ωB97M-V/SMD//B3LYP-D4 with no outer waters predicts that the [Hf(C₂H₃O₂)(OH)(H₂O)₄]2+ cation in aqueous media (pentagonal bipyramidal, singlet, ligand bound by 2 carboxyl O; ligand, in any protonation state: acetate) has a Wiberg bond order of the Hf–O(carboxyl) bond of 0.42, a Wiberg bond index (WBI) between Hf and the hydroxo ligand of 1.11, a smallest WBI between Hf and a coordinated water molecule of 0.35 and a maximum hafnium–water bond order (Wiberg) of 0.41.